Calculated properties

We ran rev-vdW-DF2 on Sr6IrRhC6P4N2 in Pm (remark: doubtful: it includes the strain energy of another functional's geometry) and found that its enthalpy of mixing ΔH_mix from the Pm end members Sr3IrC3P2N and Sr3RhC3P2N is -6.853 meV/atom.